First-principles data

transition-state theory on rev-vdW-DF2//r2SCAN+rVV10 run on α-cristobalite SiO2(101) with a single-silanol density of 4.9 nm⁻², reaction O-Al(OiPr)2* + H2O → O-Al(OH)(OiPr)* + iPrOH (co-reactant's ligand exchange; following O-H* + Al(OiPr)3 → O-Al(OiPr)2* + iPrOH; the grafted Al is bonded to one O and one OH of the surface), lateral cell size 1.63 nm² (remark: r2SCAN+rVV10 missed its lab check on barriers; the products lie above the transition state) finished: lg(k/s⁻¹) for passage over the barrier from the adsorbed state at 100 °C = 9.8, lg(k/s⁻¹) for passage over the barrier from the adsorbed state at 200 °C = 10.3, lg(k/s⁻¹) for passage over the barrier from the adsorbed state at 300 °C = 10.7, lg(k/s⁻¹) for passage over the barrier from the adsorbed state at 400 °C = 11.0